hybrid DFT (HSE06) run on tetragonal BaSr4Zn (space group P4/mmm, tetragonal), (1 0 1) face, d_slab = 11.6 Å (remark: doubtful: it includes the strain energy of another functional's geometry) finished: surface energy σ = 0.45 J/m2
DFT-PBEsol run on LiNbO3-type LiUO3, (11-20) face, d_slab = 5.4 Å finished: surface energy σ = 1.02 J/m2
SevenNet-0 (machine-learned potential) run on trigonal TiNbFe4 (space group P-3m1, trigonal), (10-10) face, d_slab = 8.1 Å finished: surface energy σ = 2.00 J/m2
DFT (r2SCAN) run on monoclinic BaCuSn (space group C2/m, monoclinic), (0 1 0) face, d_slab = 8.7 Å finished: surface energy σ = 0.87 J/m2